{"formula": "orthorhombic cobalt antimony sulfide", "sg": "No. 61", "case": "(001) surface plane, Sb-terminated, with Co beneath, from the bulk band edges", "xc": "r²SCAN", "E_vac − E_CBM [eV]": 4.59}
{"formula": "In2O3", "sg": "Pbcn", "case": "interstitial Li, in the growth that favours it most", "xc": "r2SCAN with HSE06 band edges", "defect formation energy E^f for a mid-gap Fermi level [eV]": 0.01}
{"formula": "Ag2SnTeSe2", "sg": "Cmc21", "case": "Ag on Sn's site, in the growth that favours it most", "xc": "r2SCAN+rVV10 with HSE06 band edges", "remark": "further charges may be stable", "defect formation energy ΔHD,q (q = +1, EF = EV) [eV]": 1.99, "defect formation energy ΔHD,q (q = 0, EF = EV) [eV]": 1.57, "defect formation energy ΔHD,q (q = -2, EF = EV) [eV]": 2.23, "defect formation energy ΔHD,q (q = -3, EF = EV) [eV]": 3.51}
{"formula": "NaPO3NH3", "sg": "P63", "case": "C on N's site", "xc": "r2SCAN with HSE06 band edges", "trap level Et − Ev (0/−) [eV]": 2.27, "trap depth Ec − Et (0/−) [eV]": 4.79}
{"formula": "anatase titania", "case": "aluminum–vacancy pair moving on the titanium sublattice, net charge -5", "xc": "RPA+ on HSE06's orbitals", "remark": "The guest and the vacancy have formal charges of one sign, so they may repel, and be kept together only by the definition; this method missed its lab check", "migration energy within the (1 0 -1) plane [eV]": 2.40}
{"formula": "kotoite-type cadmium orthoborate", "case": "(010) surface plane, O-terminated, with B, 2 O and 3 Cd beneath, from the bulk band edges", "xc": "r²SCAN", "E_vac − E_VBM [eV]": 7.98}
{"formula": "monoclinic ordered In0.125Al0.875N", "sg": "No. 8", "case": "nickel dopant on an indium site (Ni_In)", "xc": "r2SCAN with HSE06 band edges", "trap level Et − Ev (2+/+) [eV]": 0.12, "trap depth Ec − Et (2+/+) [eV]": 4.41, "trap level Et − Ev (+/0) [eV]": 0.70, "trap depth Ec − Et (+/0) [eV]": 3.83, "trap level Et − Ev (0/−) [eV]": 2.73, "trap depth Ec − Et (0/−) [eV]": 1.80}
{"formula": "triclinic rhenium ditelluride", "sg": "No. 2", "xc": "r2SCAN+rVV10", "electron affinity EEA of the free-standing monolayer [eV]": 3.77, "layer thickness d (between outermost atomic centres) [angstrom]": 4.13, "monolayer strain on release from the crystal [%]": 0.0, "basal spacing of the crystal [angstrom]": 7.00, "min. interlayer contact length [angstrom]": 3.93}
{"formula": "hexagonal W3Se4S2", "sg": "No. 187", "case": "samarium dopant on a tungsten site (Sm_W), Wyckoff position 1a (0, 0, 0)", "xc": "HSE06", "remark": "further charges may be stable; The perfect crystal gains by a distortion that a defect or a carrier set off in another calculation, so it is probably unstable at 0 K, and these numbers are for the undistorted form; 4f levels left out", "trap level Et − Ev (0/−) [eV]": 0.11, "trap depth Ec − Et (0/−) [eV]": 0.96}
{"formula": "monoclinic GeNb2O6", "sg": "No. 9", "case": "chlorine dopant on an oxygen site (Cl_O), Wyckoff position 4a (0.06, 0.08, 0.29)", "xc": "HSE06", "remark": "further charges may be stable", "trap level Et − Ev (+/0) [eV]": 2.23, "trap depth Ec − Et (+/0) [eV]": 0.46}
{"formula": "cubic HfRh3B (hafnium rhodium boride)", "sg": "No. 221", "case": "(110) surface plane, terminated by half a layer of Rh, with HfRhB beneath", "xc": "r²SCAN", "outward shift δz of outer Rh atoms with respect to mid-slab [angstrom]": -0.20}
{"formula": "α-quartz silicon dioxide", "sg": "No. 154", "case": "complex of a nitrogen dopant on an oxygen site and an interstitial copper atom (N_O–Cu_i)", "xc": "PBE0", "E_bind (energy cost of separating the pair) for (N_O–Cu_i)[2+] formed from N_O[0] + Cu_i[2+] [eV]": 0.79, "E_bind (energy cost of separating the pair) for (N_O–Cu_i)[+] formed from N_O[0] + Cu_i[+] [eV]": 1.47, "E_bind (energy cost of separating the pair) for (N_O–Cu_i)[0] formed from N_O[−] + Cu_i[+] [eV]": 2.32}
{"formula": "trigonal LaYCu2Si2 (lanthanum yttrium copper silicide)", "sg": "No. 164", "case": "(10-10) surface plane, CuSi-terminated, with LaY beneath", "xc": "r²SCAN", "work function [eV]": 4.03}
{"formula": "Ni0.746Pd0.254", "sg": "No. 225", "case": "substitutionally disordered alloy", "xc": "r²SCAN", "mixing enthalpy [meV per atom]": 39.6, "enthalpic interaction parameter [eV per shared site]": 0.209, "net spin magnetic moment per atom [μ_B/atom]": 0.67, "mass density [g/cm3]": 9.97, "deviation from Vegard's law, (V − V_Vegard)/V_Vegard [%]": 2.1}
{"formula": "tetragonal BeZnGe2As4", "sg": "No. 121", "case": "beryllium vacancy (V_Be), under the most favorable growth conditions for the defect", "xc": "r2SCAN with HSE06 band edges", "remark": "further charges may be stable", "defect formation energy E^f for a mid-gap Fermi level [eV]": 1.73}
{"formula": "hexagonal Y2O2S", "sg": "P-3m1", "case": "Y vacancy, in the growth that favours it most", "xc": "r2SCAN with HSE06 band edges", "remark": "further charges may be stable", "defect formation energy E^f for a mid-gap Fermi level [eV]": 2.42}
{"formula": "orthorhombic Sr2ZnP2 (strontium zinc phosphide)", "sg": "No. 72", "case": "lithium dopant on a zinc site (Li_Zn), under the most favorable growth conditions for the defect", "xc": "r2SCAN+rVV10 with HSE06 band edges", "defect formation energy E^f for a mid-gap Fermi level [eV]": -0.03}
{"formula": "Ta3N5", "sg": "Cmcm", "case": "Ti on Ta's site, site 4c at 0 0.2 0.25, in equilibrium with the phases into which the crystal would decompose", "xc": "r2SCAN with HSE06 band edges", "defect formation energy E^f for a mid-gap Fermi level [eV]": 1.78}
{"formula": "FeB2O4", "sg": "P-1", "case": "(010) surface, ending in O over B, from the bulk band edges", "xc": "HSE06", "E_vac − E_CBM [eV]": 2.58}
{"formula": "monoclinic Ag2Al2Te3Se", "sg": "No. 5", "case": "strontium dopant on a silver site (Sr_Ag), under the most favorable growth conditions for the defect", "xc": "r2SCAN+rVV10 with HSE06 band edges", "defect formation energy E^f for a mid-gap Fermi level [eV]": 2.04}
{"formula": "monoclinic Ca2MnHfO6 (calcium manganese hafnium oxide)", "sg": "No. 14", "case": "(001) surface plane, terminated by 2 O, with MnHf beneath, from the bulk band edges", "xc": "r2SCAN+U", "E_vac − E_CBM [eV]": 4.00}
{"formula": "tetragonal SrZnAsF", "sg": "No. 129", "case": "promethium dopant on a strontium site (Pm_Sr), under the most favorable growth conditions for the defect", "xc": "r2SCAN with HSE06 band edges", "remark": "further charges may be stable", "defect formation energy ΔHD,q (q = +1, EF = EV) [eV]": -0.41, "defect formation energy ΔHD,q (q = 0, EF = EV) [eV]": 1.08}
{"formula": "Ba4AgAuO6", "sg": "Cmcm", "case": "N on O's site, site 8e at 0.15 0 0", "xc": "DD-RSH-CAM", "trap level Et − Ev (2+/+) [eV]": 0.25, "trap depth Ec − Et (2+/+) [eV]": 3.69, "trap level Et − Ev (+/0) [eV]": 1.55, "trap depth Ec − Et (+/0) [eV]": 2.39, "trap level Et − Ev (0/−) [eV]": 2.11, "trap depth Ec − Et (0/−) [eV]": 1.84}
{"formula": "orthorhombic intermetallic YNiAl3", "sg": "No. 62", "case": "(100) surface plane, Y-terminated, with Al beneath", "xc": "r²SCAN", "outward shift δz of outer Y atoms with respect to mid-slab [angstrom]": -0.04}
{"formula": "MgCdSe2", "sg": "R3m", "case": "In on Cd's site", "xc": "HSE06", "remark": "further charges may be stable", "trap level Et − Ev (+/0) [eV]": 2.27, "trap depth Ec − Et (+/0) [eV]": 0.04}
{"formula": "tetragonal Cu2MgSnTe4 (copper magnesium tin telluride)", "sg": "No. 121", "case": "lithium dopant on a magnesium site (Li_Mg), under the most favorable growth conditions for the defect", "xc": "r2SCAN+rVV10 with HSE06 band edges", "defect formation energy E^f for a mid-gap Fermi level [eV]": 0.02}
{"formula": "2H-SnS2", "sg": "P-3m1", "case": "N on S's site", "xc": "r2SCAN+rVV10 with HSE06 band edges", "remark": "further charges may be stable", "trap level Et − Ev (3+/0) [eV]": 0.79, "trap depth Ec − Et (3+/0) [eV]": 1.53, "trap level Et − Ev (0/−) [eV]": 1.27, "trap depth Ec − Et (0/−) [eV]": 1.05}
{"formula": "triclinic AgOF", "sg": "No. 2", "case": "(11-1) surface plane, AgOF-terminated, with AgOF beneath, from the bulk band edges", "xc": "HSE06", "E_vac − E_CBM [eV]": 4.43}
{"formula": "rock-salt lanthanum monosulfide", "sg": "No. 225", "case": "(111) surface plane, S-terminated, with La beneath", "xc": "r2SCAN+rVV10", "work function [eV]": 5.27, "measured": "LaS (phase not stated): work function 4.15 eV (1700 K, thermionic emission)"}
{"formula": "rhombohedral CaGe(BO3)2", "sg": "No. 148", "case": "aluminum dopant on a germanium site (Al_Ge)", "xc": "r2SCAN with HSE06 band edges", "remark": "further charges may be stable", "300 K emission peak width (FWHM) for capture of a CBM electron by the 0 charge state [eV]": 0.86}
{"formula": "monoclinic Mg5CdS6 (magnesium cadmium sulfide)", "sg": "No. 12", "case": "self-trapped hole (STH)", "xc": "r²SCAN", "remark": "no self-trapped carrier was found", "EST [eV]": 0.00}
{"formula": "Ti0.975Ce0.025O2", "sg": "No. 61", "case": "substitutionally disordered alloy", "xc": "r²SCAN", "mixing enthalpy [meV per atom]": 12.8, "enthalpic interaction parameter [eV per shared site]": 1.571, "mass density [g/cm3]": 4.19, "deviation from Vegard's law, (V − V_Vegard)/V_Vegard [%]": 0.5}